| crystal | space group | system | method | CBM effective mass [m_0] |
|---|---|---|---|---|
| NaMg2AlSeS3 | Cm, No. 8 | +2% biaxial strain in (010), no Poisson relaxation | mTASK | 0.45 |